Task: estimate the PBEsol result for Sr6TiMnSn2O14 (space group Amm2, orthorhombic).
Answer: magnetic moment per atom 0.12 μ_B/atom

Task: estimate the vdW-DF-C09 result for silicon on the germanium site (site 2 of 3) in Y2AgNi3Ge4 (space group C222, orthorhombic) (1 in 12).
Answer: density of states N(E) averaged over approximately E_F ± 0.4 eV 0.473 states/eV per atom

Task: estimate the r2SCAN+D3(BJ) result for selenium on the bromine site (site 1 of 2) in Na2CaGeBr6 (space group R3, rhombohedral) (1 in 18).
Answer: net spin magnetisation per cell 1 μ_B and highest spin moment of any atom 0.236 μ_B

Q: What does PBEsol give for VFe2Pt3 (space group P4/mmm, tetragonal)?
A: The E_f is -0.34 eV/atom.

Task: estimate the r2SCAN-L result for a neutral missing zirconium atom in ZrAuCu4 (space group F-43m, cubic) (24-atom cell).
Answer: density of states N(E) averaged over approximately E_F ± 0.4 eV 0.466 states/eV per atom

Task: estimate the r2SCAN result for Nb2Co12P7 (space group P-6, hexagonal).
Answer: density of states N(E) averaged over approximately E_F ± 0.4 eV 0.478 states/eV per atom, spin polarisation near the Fermi level -3.50 % and highest spin moment of any atom 1.203 μ_B

Task: estimate the r2SCAN result for lead on the silver site in RbAgZnSe2 (space group C2/m, monoclinic) (1 in 6).
Answer: lattice parameter a 6.015 Å, b-axis length 14.09 Å, lattice parameter c 6.830 Å, mean dopant–neighbour distance over the 2 closest atoms 3.013 Å and relative change in volume per atom 3.084 %

Task: estimate the PBEsol result for the (10-10) ZrNiAl-type GdPdAl surface (6.2 Å film).
Answer: E_vac − E_F 2.89 eV